r²SCAN gives ZnSe a ρ_calc of 5.27 g/cm3, an energy relative to competing phases of -527 meV per atom and a cohesive energy E_c of 2.85 eV per atom. Experimentally, ZnSe (F-43m) has a density of 5.264 g/cm³ (cubic, single crystal, 300 K) and a cohesive energy of 2.58 eV per atom (printed per chemical bond, four bonds per atom pair).
r2SCAN+rVV10 gives Cs2NaSbS4 (I-42m) a ρ_calc of 3.57 g/cm3, an energy relative to competing phases of 27 meV per atom and a cohesive energy E_c of 3.27 eV per atom.
r²SCAN predicts that CsC₂O₂ (C2/m) has a ρ_calc of 3.33 g/cm3 and a cohesive energy E_c of 5.43 eV per atom.
PBEsol predicts that Sc2Mg2HgCd3 (R3m) has a ρ_calc of 6.93 g/cm3 and a Fermi-level density of states of 0.37 per eV per atom.
r²SCAN predicts that double perovskite Ca₂ScNbO₆ has a ρ_calc of 4.28 g/cm3, an energy relative to competing phases of -25 meV per atom and a cohesive energy E_c of 6.59 eV per atom.
r²SCAN predicts that Nb₄ZnC₃ (R3̄m) has a ρ_calc of 7.62 g/cm3, a cohesive energy E_c of 6.81 eV per atom and a Fermi-level density of states of 0.294 per eV per atom.
PBEsol predicts that NaBaIrH6 (F-43m) has a ρ_calc of 5.20 g/cm3.
r2SCAN+rVV10 predicts that InSnTe (R3̄m) has a ρ_calc of 5.58 g/cm3, an energy relative to competing phases of 16 meV per atom and a cohesive energy E_c of 3.15 eV per atom.